{"formula": "HfTa5Mo6", "sg": "Immm", "xc": "r2SCAN", "volumetric mass density [g/cm³]": 13.63, "energy above the lowest-energy combination of other phases [meV per atom]": 36, "cohesion energy [eV/atom]": 6.81, "total DOS at the Fermi energy [per eV per atom]": 0.84}
{"formula": "SrZr7Ta8C16", "sg": "P-1", "xc": "r2SCAN", "volumetric mass density [g/cm³]": 10.02, "energy above the lowest-energy combination of other phases [meV per atom]": 91, "cohesion energy [eV/atom]": 7.84, "total DOS at the Fermi energy [per eV per atom]": 0.25}
{"formula": "Ni3Si4", "sg": "C2/m", "xc": "r2SCAN", "volumetric mass density [g/cm³]": 5.48, "energy above the lowest-energy combination of other phases [meV per atom]": 60, "cohesion energy [eV/atom]": 5.02, "total DOS at the Fermi energy [per eV per atom]": 0.32}
{"formula": "SmPdSb2", "sg": "P4/nmm", "xc": "r2SCAN", "volumetric mass density [g/cm³]": 8.57, "energy above the lowest-energy combination of other phases [meV per atom]": 37, "total DOS at the Fermi energy [per eV per atom]": 0.59}
{"formula": "(NS2)7(NTeS)(AsF6)8", "sg": "Cm", "xc": "rev-vdW-DF2", "volumetric mass density [g/cm³]": 2.87, "energy above the lowest-energy combination of other phases [meV per atom]": 101}
{"formula": "HfPtZn", "sg": "Cmcm", "xc": "PBEsol", "volumetric mass density [g/cm³]": 14.51, "energy above the lowest-energy combination of other phases [meV per atom]": -48, "total DOS at the Fermi energy [per eV per atom]": 0.45}
{"formula": "CaBi", "sg": "P63/mmc", "xc": "r2SCAN", "volumetric mass density [g/cm³]": 5.96, "cohesion energy [eV/atom]": 3.12, "total DOS at the Fermi energy [per eV per atom]": 0.259}
{"formula": "V2MnSi6", "sg": "C222", "xc": "r2SCAN", "volumetric mass density [g/cm³]": 4.96, "energy above the lowest-energy combination of other phases [meV per atom]": 22, "cohesion energy [eV/atom]": 4.86, "total DOS at the Fermi energy [per eV per atom]": 0.24}